Simulation summary

r2SCAN+D3(BJ) gives TeAsI (space group No. 6) (Pm order with 67% unlike pairs) an E − E(P21/m ordering) of 155.2 meV per atom.

r2SCAN0 gives CdSnSTe (space group R3m) (remark: doubtful: it includes the strain energy of another functional's geometry) an E − E(P21/m ordering) of -1.116 meV per atom.